Computed values

methylated amorphous SiO2 (a model of SiOCH), with 2.8 Si-CH3 and 1.4 OH per nm², reaction OH* + FC6H4NH2 → C6H5FN* + H2O, 1.45 nm² cell, gas at 10 Pa | transition-state theory on optB88-vdW//r²SCAN+rVV10 (remark: r2SCAN+rVV10 missed its lab check on sticking probabilities; one patch of a glass that a learned potential made; the slab may have a lower form; with estimated vibrations) | Arrhenius activation energy at 250 °C, relative to the adsorbed state 1.77 eV | log10 of the rate constant from the adsorbed state in s⁻¹ at 250 °C -5.1 | common logarithm of the rate coefficient for the reverse process (per second) at 250 °C 2.4 | lg of the reactive collision probability at the surface at 250 °C -12.9
a-Si3N4 with 4.3 NH2/nm² and 4.3 NH/nm², reaction N-H* + HfCp(OMe)3 → N-Hf(C5H5)(OMe)2* + MeOH (HfCp(OMe)3 = (cyclopentadienyl)trimethoxohafnium) at a full inhibitor layer of acetic acid (bound by AcOH + NH2* → C2H3O2* + NH3; 4.3 per nm²), 1.16 nm² periodic slab, gas held at 10 Pa | transition-state theory on rev-vdW-DF2//r²SCAN+rVV10 (remark: not checked against measurements; its edge-sharing tetrahedra may be unusually reactive; one patch of a glass that a learned potential made; the slab has a lower form; with estimated vibrations) | Arrhenius activation energy at 250 °C, relative to the adsorbed state 1.51 eV | log10 of the rate constant from the adsorbed state in s⁻¹ at 250 °C -1.4 | common logarithm of the rate coefficient for the reverse process (per second) at 250 °C 10.2 | lg of the reactive collision probability at the surface at 250 °C -20.1
bare Cu(111), reaction AcOH → OAc* + H* (by O-H scission; AcOH = acetic acid), 0.88 nm² cell, gas at 10 Pa | transition-state theory on optB88-vdW//r²SCAN+rVV10 (remark: r2SCAN+rVV10 missed its lab check on sticking probabilities) | Arrhenius activation energy at 250 °C, relative to the adsorbed state 0.55 eV | log10 of the rate constant from the adsorbed state in s⁻¹ at 250 °C 7.8 | common logarithm of the rate coefficient for the reverse process (per second) at 250 °C 4.9 | lg of the reactive collision probability at the surface at 250 °C -4.1
a-Al2O3 (7.2 OH/nm²), reaction O-H* + SiH3Cl → O-SiH3* + HCl, 1.11 nm² periodic slab, gas held at 10 Pa | transition-state theory on HSE06-D3(BJ)//r²SCAN+rVV10 (remark: r2SCAN+rVV10 missed its lab check on sticking probabilities; a higher saddle may lie on the way; includes a surface proton's move; one patch of a glass that a learned potential made; other bonds change too; the saddle may be that of another motion; the slab has a lower form) | Arrhenius activation energy at 250 °C, relative to the adsorbed state 0.71 eV | log10 of the rate constant from the adsorbed state in s⁻¹ at 250 °C 5.6
bare TiN(100), reaction HfCl4 → HfCl3* + Cl* at a full inhibitor layer of ethanol (bound by EtOH → C2H5O* + ½ H2; 6.7 per nm²), 1.78 nm² cell, gas at 10 Pa | transition-state theory on optB88-vdW//r²SCAN+rVV10 (remark: not checked against measurements; from a constrained structure, not a true saddle; the top may be a constrained point on the way into the layer; with estimated vibrations) | Arrhenius activation energy at 250 °C, relative to the adsorbed state 1.42 eV | log10 of the rate constant from the adsorbed state in s⁻¹ at 250 °C -1.0 | common logarithm of the rate coefficient for the reverse process (per second) at 250 °C -1.3 | lg of the reactive collision probability at the surface at 250 °C -14.0
a-HfO2 (6.7 OH/nm²), reaction O-H* + Hf(OtBu)4 → O-Hf(OtBu)3* + tBuOH (Hf(OtBu)4 = tetrakis(tert-butoxo)hafnium) at a full inhibitor layer of acetylacetone (enol) (bound by Hacac + OH* → C5H7O2* + H2O; 3.3 per nm²), less one molecule per cell,, 1.19 nm² periodic slab, gas held at 10 Pa | transition-state theory on HSE06-D3(BJ)//r²SCAN+rVV10 (remark: not checked against measurements; a surface atom is drawn up, over an unknown barrier; an unconfirmed saddle; crowded by its periodic images; one patch of a glass that a learned potential made; with estimated vibrations) | Arrhenius activation energy at 250 °C, relative to the adsorbed state 1.93 eV | log10 of the rate constant from the adsorbed state in s⁻¹ at 250 °C -9.8
bare W(110), reaction [C4H10O3P]H* + MoCl5 → [C4H10O3P]MoCl4* + HCl at a full inhibitor layer of butylphosphonic acid (bound by BuPO3H2 → PC4H10O3* + ½ H2; 5.4 per nm²), 1.48 nm² cell, gas at 10 Pa | transition-state theory on r²SCAN+rVV10 (remark: not checked against measurements; each molecule is taken to wait as the bound ion; from a constrained structure, not a true saddle; the adsorbed precursor is ionized, so this holds only at about one per cell; with estimated vibrations) | Arrhenius activation energy at 400 °C, relative to the adsorbed state 2.38 eV | log10 A (s⁻¹), reaction from the adsorbed state, 400 °C 11.4 | log10 of the rate constant from the adsorbed state in s⁻¹ at 400 °C -6.5
bare Ru(0001) surface, reaction Ru(dmpd)2 → C14H21Ru* + H* (by C-H scission; Ru(dmpd)2 = bis(2,4-dimethylpentadienyl)ruthenium) at a full inhibitor layer of bis(dimethylamino)dimethylsilane (bound by SiMe2(NMe2)2 → SiC6H17N2* + ½ H2; 1.9 per nm²), 1.57 nm² periodic slab, gas held at 10 Pa | transition-state theory on rev-vdW-DF2//r²SCAN+rVV10 (remark: not checked against measurements; the inhibitors move aside, over an unknown barrier; with estimated vibrations) | Arrhenius activation energy at 250 °C, relative to the adsorbed state 1.86 eV | log10 of the rate constant from the adsorbed state in s⁻¹ at 250 °C -5.6 | lg of the reactive collision probability at the surface at 250 °C -19.3
bare Mo(110), reaction Mo(C6H6)2 → C12H11Mo* + H* (by C-H scission) at a full inhibitor layer of acetylacetone (enol) (bound by Hacac → C5H7O2* + ½ H2; 3.3 per nm²), less one molecule per cell,, 1.54 nm² cell, gas at 10 Pa | transition-state theory on optB88-vdW//r²SCAN+rVV10 (remark: not checked against measurements; a spectator ligand has slipped on or left its metal; a structure isn't fully relaxed; from a constrained structure, not a true saddle; with estimated vibrations) | Arrhenius activation energy at 250 °C, relative to the adsorbed state 2.19 eV | log10 of the rate constant from the adsorbed state in s⁻¹ at 250 °C -9.3 | common logarithm of the rate coefficient for the reverse process (per second) at 250 °C -0.8 | lg of the reactive collision probability at the surface at 250 °C -18.0
W native oxide, modeled as a-WO3 with 4.1 OH/nm², reaction O-H* + Ru(tmm)(CO)3 → O-Ru(CO)3(tmm·H)* (Ru(tmm)(CO)3 = tricarbonyl(trimethylenemethane)ruthenium) at a full inhibitor layer of (dimethylamino)trimethylsilane (bound by SiMe3(NMe2) + H* → SiC3H9* + C2H7N; 2.7 per nm²), 1.46 nm² periodic slab, gas held at 10 Pa | transition-state theory on ωB97M-V//r²SCAN+rVV10 (remark: not checked against measurements; a higher saddle may lie on the way; one patch of a glass that a learned potential made; with estimated vibrations) | Arrhenius activation energy at 250 °C, relative to the adsorbed state 2.68 eV | log10 of the rate constant from the adsorbed state in s⁻¹ at 250 °C -12.9 | common logarithm of the rate coefficient for the reverse process (per second) at 250 °C 11.7 | log10(r_fwd / s⁻¹) per site at 250 °C, reverse reaction neglected -22.4